Simulation summary

When Sn₂ZnPtBa (space group P4/nmm) is calculated with r2SCAN meta-GGA, the density of states at the Fermi level with spin-orbit coupling is 0.38 per eV per atom.
When RhPt3Al (space group Cmcm) is calculated with r2SCAN meta-GGA, the density of states at the Fermi level with spin-orbit coupling is 0.75 per eV per atom and the atomization energy per atom with SOC is 5.37 eV/atom.